Calculated properties

At the r2SCAN+rVV10 level, an N atom (in C8H19N2Ta; bonded to 2 C and Ta) of the adsorbed product of the step O-H* + O-Ta(NtBu)(NEt2)2* → (O)2Ta(NtBu)(NEt2)* + HNEt2 (earlier: Ta(NtBu)(NEt2)3 binds at O-H and loses NEt2 as HNEt2) on non-crystalline InGaZnO4 carrying 6.9 OH per nm² of surface (coverage 0.86 per nm²) (remark: one small patch, and a learned potential made the glass; the surface is metastable, as it has a lower form; the product may have lower forms) shows a N–C bond length of 1.47 Å, a N–Ta bond length of 1.99 Å and a height above the topmost non-hydrogen atom of the adsorbate-free surface of 2.4 Å. According to HSE06 at r2SCAN's lattice, an As–N defect pair (As_{Si}–N_{i}) in 4H-SiC (4H polytype, charge +1, C1 symmetry) has a N–C bond length at the defect of 1.349 Å. At the r2SCAN+rVV10 level, an N atom (bonded to 2 C and Hf) of intact adsorbed Hf(NEtMe)4 on uncovered, distorted (100) face of TaN in its cubic phase (coverage 0.65 per nm²) (remark: the thin slab distorts; the surface is metastable, as it has a lower form) shows a N–C bond length of 1.45 Å, a N–Hf bond length of 2.08 Å and a height above the topmost non-hydrogen atom of the adsorbate-free surface of 4.2 Å. According to r2SCAN+rVV10, an N atom (in C2H6N; bonded to 2 C, and to 2 Cu of the surface) of reacted Sn(NMe2)4 (split into C6H18N3Sn (on Cu) and C2H6N (on Cu)) on bare Cu(100) (coverage 0.99 per nm²) (remark: other products may be lower) has a N–C bond length of 1.46 Å, a minimum N–Cu bond distance to the substrate of 1.99 Å, a longest N–Cu(surf) bond length of 2.00 Å and a height above the topmost non-hydrogen atom of the adsorbate-free surface of 1.7 Å.